Computed values

Formula & Space group & Method & Remark & Result \\
\hline
Ba$_{2}$SbBr & R-3m, #166 & PBEsol & - & reciprocal of the direction-averaged inverse hole effective mass 0.539 m_0; Hill-averaged shear modulus G$_{H}$ 13.06 GPa; VRH Young's modulus 32.92 GPa; elastic stiffness coefficient c$_{11}$ 45.87 GPa; elastic stiffness coefficient c$_{12}$ 16.02 GPa \\
Sr$_{3}$Ti$_{2}$GeO$_{9}$ & P-3m1, #164 & PBEsol & doubtful & reciprocal of the direction-averaged inverse hole effective mass 1.076 m_0 \\
BiInS3 & R-3 & PBEsol & - & reciprocal of the direction-averaged inverse hole effective mass 1.020 m_0; Hill-averaged shear modulus G$_{H}$ 20.06 GPa; VRH Young's modulus 55.03 GPa; elastic stiffness coefficient c$_{11}$ 102.4 GPa; elastic stiffness coefficient c$_{12}$ 61.95 GPa; elastic stiffness coefficient c$_{13}$ 56.37 GPa \\
Na4SiCN4 & C2/m & r2SCAN & doubtful & reciprocal of the direction-averaged inverse hole effective mass 2.180 m_0 \\
MgCuAgSiSe4 & I-4 & BEEF-vdW & - & reciprocal of the direction-averaged inverse hole effective mass 0.338 m_0; highest Γ-point phonon frequency of the simulation cell 384.8 cm^-1; excess enthalpy over a mechanical mixture of I-42m MgCu$_{2}$SiSe$_{4}$ and I-42m MgAg$_{2}$SiSe$_{4}$ 5.066 meV/atom \\
Au$_{3}$NbSe$_{2}$Te$_{2}$ & Cmm2, #35 & r2SCAN & - & reciprocal of the direction-averaged inverse hole effective mass 0.333 m_0 \\
Cd$_{2}$MgSeTe$_{2}$ & Imm2, #44 & r2SCAN-L & - & reciprocal of the direction-averaged inverse hole effective mass 0.321 m_0 \\
NaHSe & Amm2, #38 & AK13 & doubtful & reciprocal of the direction-averaged inverse hole effective mass 1.314 m_0 \\
In2Ga4NP4As & P1 & PBEsol & doubtful: the gap is so narrow that the bands may be inverted & reciprocal of the direction-averaged inverse hole effective mass 0.130 m_0 \\
Ba4SeTe3 & Pmmm & mTASK & - & reciprocal of the direction-averaged inverse hole effective mass 0.574 m_0 \\
LaAuOS & Cmme & mBJ & - & reciprocal of the direction-averaged inverse hole effective mass 0.453 m_0 \\
Mg4HgZnTe6 & P3m1 & optB88-vdW & - & reciprocal of the direction-averaged inverse hole effective mass 0.230 m_0 \\
MgCdSnS$_{3}$ & P3m1, #156 & PBEsol & - & reciprocal of the direction-averaged inverse hole effective mass 0.529 m_0; Hill-averaged shear modulus G$_{H}$ 33.36 GPa; VRH Young's modulus 86.96 GPa; elastic stiffness coefficient c$_{11}$ 115.8 GPa; elastic stiffness coefficient c$_{12}$ 49.14 GPa \\
NaScPb$_{2}$O$_{6}$ & R3, #146 & r2SCAN & doubtful & reciprocal of the direction-averaged inverse hole effective mass 3.149 m_0 \\
Al$_{2}$NP & Pmn2$_{1}$, #31 & TASK & - & reciprocal of the direction-averaged inverse hole effective mass 0.434 m_0 \\
Al5P3Sb2 & R3m & HLE17 & - & reciprocal of the direction-averaged inverse hole effective mass 0.330 m_0 \\
Sr$_{3}$Sb$_{2}$O$_{8}$ & R-3m, #166 & vdW-DF2 & doubtful & reciprocal of the direction-averaged inverse hole effective mass 2.603 m_0 \\
KNO2 & C2 & r2SCAN & doubtful & reciprocal of the direction-averaged inverse hole effective mass 5.900 m_0 \\
CsKPdBr$_{4}$ & I-4m2, #119 & AM05 & - & reciprocal of the direction-averaged inverse hole effective mass 3.430 m_0; Hill-averaged shear modulus G$_{H}$ 4.20 GPa; VRH Young's modulus 10.70 GPa; highest Γ-point phonon frequency of the simulation cell 251.4 cm^-1; Hill-averaged Poisson ratio 0.273; longitudinal wave velocity of the polycrystalline aggregate 1.959 km/s \\
CuAgCdSiTe$_{4}$ & I-4, #82 & TASK & - & reciprocal of the direction-averaged inverse hole effective mass 0.288 m_0 \\
Ba$_{2}$NiPdO$_{6}$ & P-3m1, #164 & PBEsol+U & - & reciprocal of the direction-averaged inverse hole effective mass 1.945 m_0; highest Γ-point phonon frequency of the simulation cell 613.5 cm^-1 \\
IrAsTe & Pca2$_{1}$, #29 & optB88-vdW & - & reciprocal of the direction-averaged inverse hole effective mass 0.372 m_0 \\
MgLuNO & Pmma & BEEF-vdW & - & reciprocal of the direction-averaged inverse hole effective mass 0.476 m_0 \\
HgBi$_{2}$F$_{8}$ & C2/m, #12 & PBEsol & - & reciprocal of the direction-averaged inverse hole effective mass 1.701 m_0; Hill-averaged shear modulus G$_{H}$ 18.40 GPa; VRH Young's modulus 47.13 GPa; Hill-averaged Poisson ratio 0.281; longitudinal wave velocity of the polycrystalline aggregate 2.828 km/s \\